DFT results

formula  system  functional  result
clean Si(100)-p(2×2) with buckled dimers  surface Si atom (bonded to 3 Si, and to O of the adsorbate; 0.4 Å below the adsorbate-free surface's top heavy atom) beside intact adsorbed acetone, 0.85 nm⁻² coverage  r2SCAN on r2SCAN+rVV10 geometries  ground-state Bader charge of Si 0.87 e; final-state partial charge on Si from Bader analysis, including the charge of the core hole -0.29 e
bare Ru(0001) slab  reaction Ru(EtCp)(dmpd) → C14H19Ru* + H* (by C-H scission; Ru(EtCp)(dmpd) = (2,4-dimethylpentadienyl)(ethylcyclopentadienyl)ruthenium) at a full inhibitor layer of acetic acid (bound by AcOH → C2H3O2* + ½ H2; 7.6 per nm²), less one molecule per cell,, lateral cell area: 1.57 nm²  r2SCAN+rVV10  Bader net atomic charge of the reacting Ru at the saddle point 0.09 e; Bader net atomic charge of the reacting C at the saddle point -0.07 e; Bader net atomic charge of the reacting H at the saddle point -0.18 e